{"compound": "BaSeP2O8", "space_group": "No. 12", "system": "-1.5% equibiaxial strain in (001)", "method": "DFT-r2SCAN", "energy relative to the unstrained cell [meV/atom]": 3.501, "mean in-plane stress, positive in tension [GPa]": -2.366}
{"compound": "CdSc4Sb4Se", "space_group": "No. 160", "system": "constrained to the CdAl4Sb4Se lattice", "method": "DFT-PBEsol", "mean electron effective mass [m_e]": 1.51}
{"compound": "Ga2SiO5", "space_group": "No. 62", "system": "at p = 9 GPa", "method": "DFT-r2SCAN", "hole mass (harmonic mean over directions) [m_e]": 3.202}
{"compound": "Ba4Li8SnBiAs6", "space_group": "No. 121", "method": "GAM", "density of states within about 0.4 eV of the Fermi level [states/eV per atom]": 0.438}
{"compound": "ordered Cd0.6Zn0.4S", "space_group": "No. 119", "method": "MS-PBEl", "volume [Å³/atom]": 23.5}
{"compound": "Ti2InGe", "space_group": "No. 123", "method": "DFT-r2SCAN", "volume [Å³/atom]": 17.3}
{"compound": "ordered SnS0.4Se0.2Te0.4", "space_group": "No. 166", "method": "DFT-r2SCAN", "lattice constant a [Å]": 4.304, "lattice constant c [Å]": 52.36, "density [g/cm³]": 5.883, "mean distance to the nearest neighbour [Å]": 3.003, "shortest distance from Te to its first shell of neighbours [Å]": 3.150, "longest distance from Te to its first shell of neighbours [Å]": 3.151}
{"compound": "BaAg2Sn3", "space_group": "No. 191", "method": "DFT-HSE06", "formation energy [eV/atom]": -0.31}